First-principles data

| Crystal | Space group | System | Theory | Surface energy γ [J/m2] |
|---|---|---|---|---|
| CuInS2 | R3m | (11-20) surface, 5.8 Å film | PET-MAD-S 1.6+D3(BJ) (machine-learned potential) | 0.62 |